{"compound": "tetragonal Ru2PtAl3 intermetallic", "space_group": "P4/mmm", "method": "SCAN+rVV10", "DOS within ~0.2 eV of E_F [states/eV per atom]": 0.433}
{"compound": "(11-20) trigonal strontium yttrium sulfide SrY2S3 surface", "space_group": "P-3m1", "system": "slab thickness = 4.0 Å", "method": "r²SCAN", "DOS within ~0.2 eV of E_F [states/eV per atom]": 0.523}
{"compound": "tetragonal Mg2YPt9 intermetallic", "space_group": "P4/mmm", "system": "Cu-on-Mg substitution (Cu_Mg), 1 of 4 replaced", "method": "r²SCAN", "DOS within ~0.4 eV of E_F [states/eV per atom]": 0.763}
{"compound": "monoclinic LaNi2GeN", "space_group": "C2/c", "system": "neutral vacant N site (Va_N), periodic cell with 30 atoms", "method": "HSE06", "DOS within ~0.4 eV of E_F [states/eV per atom]": 0.364}
{"compound": "cubic lithium calcium cobalt hydride LiCaCoH6", "space_group": "F-43m", "method": "vdW-DF-C09", "K_0 [GPa]": 55}
{"compound": "CdBe2Se2S", "space_group": "Cc", "method": "MS2", "remark": "doubtful: it includes the strain energy of another functional's geometry", "formation energy from the elements [eV/atom]": -0.82}
{"compound": "tetragonal MgLaZnIn2 intermetallic", "space_group": "I-4m2", "system": "neutral vacant Mg site (Va_Mg), periodic cell with 25 atoms", "method": "r²SCAN", "DOS within ~0.4 eV of E_F [states/eV per atom]": 0.417}
{"compound": "(110) orthorhombic Ag3PTe4 surface", "space_group": "Pmn21", "system": "slab thickness = 11.3 Å", "method": "HSE06", "IP [eV]": 5.45}